1. magnesium iron fluoride (MgFeF4) (Cmmm), [001] axis strained uniaxially by -2.25%: B3LYP largest atomic spin magnetic moment 3.732 μB
2. K5Mn3O6 (I-42d): PBE+U largest atomic spin magnetic moment 4.430 μB
3. cesium nickel chloride (CsNiCl3) (P63/mmc): HSEsol largest atomic spin magnetic moment 1.612 μB; vs lab value: ordered moment = 1 μB (hexagonal, for Ni, 1.6 K)
4. barium titanium vanadium oxide (Ba2TiVO6) (P4/mmm): DFT-HSE06 largest atomic spin magnetic moment 0.955 μB
5. Fe2 O5 Si1 (Cmc21): DFT-r2SCAN largest atomic spin magnetic moment 4.030 μB
6. sodium barium cobalt fluoride (NaBaCoF6) (Cc): PBE+U largest atomic spin magnetic moment 3.270 μB
7. Fe1 P2 S6 V1 (C2): DFT-HSE06 largest atomic spin magnetic moment 3.460 μB
8. lutetium iron germanide (Lu4FeGe8) (Pmm2): DFT-PBE largest atomic spin magnetic moment 0.790 μB
9. iron aluminum fluoride (FeAlF5) (Immm): PBE+U largest atomic spin magnetic moment 3.388 μB
10. titanium tantalum oxide (TiTaO4) (Pmn21), in the TiVO4 lattice: vdW-DF largest atomic spin magnetic moment 0.340 μB
11. S1 Se1 V1, ultrathin sheet, in the TiSSe lattice: DFT (LDA) largest atomic spin magnetic moment 1.046 μB
12. Mo3Cr2FeB (Fd-3m): DFT-PBE largest atomic spin magnetic moment 0.980 μB
13. Ni4TiGeO8 (F-43m), +2.25% biaxial strain in the (111) plane: DFT-PBEsol largest atomic spin magnetic moment 1.523 μB, total energy per atom referenced to zero strain 8.738 meV atom⁻¹, direction-averaged in-plane stress σip (positive for tension) 6.313 GPa
14. tantalum vanadium oxide (TaV3O8) (Cmmm), +1.6% equibiaxial strain in (100): DFT-PBEsol largest atomic spin magnetic moment 1.340 μB, total energy per atom referenced to zero strain 9.048 meV atom⁻¹, direction-averaged in-plane stress σip (positive for tension) 8.822 GPa
15. neodymium cobalt oxide (Nd2CoO4) (Fmmm): DFT-HSE06 (remark: not the ground state) largest atomic spin magnetic moment 2.880 μB
16. rubidium chromium oxide (Rb4Cr2O5) (Cm): DFT-r2SCAN largest atomic spin magnetic moment 2.550 μB
17. hafnium titanium vanadium oxide (HfTi2VO8) (Cmmm), -1.6% equibiaxial strain in (010): DFT-PBE largest atomic spin magnetic moment 0.817 μB
18. potassium lanthanum chromium oxide (KLaCrO4) (Cmme): DFT-r2SCAN largest atomic spin magnetic moment 2.110 μB
19. potassium chromium tungsten oxide (KCrW2O8) (C2/m): PBE+U largest atomic spin magnetic moment 2.890 μB
20. Nd2 O2 Se1 (P-3m1): PBE+D3(BJ)+U (remark: not the ground state) largest atomic spin magnetic moment 2.840 μB
21. RuCoBr6 (P-31m): r2SCAN+rVV10 largest atomic spin magnetic moment 2.398 μB
22. Mo1 S3 Se1 Ta1 (P-6m2), in the MoReS3Se lattice: PBE+D3(BJ) largest atomic spin magnetic moment 0.104 μB
23. gadolinium manganese iron carbide (Gd3MnFeC6) (P63/m): PBE+U largest atomic spin magnetic moment 6.900 μB
24. H2FeSeO5 (C2/c): RPBE+U largest atomic spin magnetic moment 3.764 μB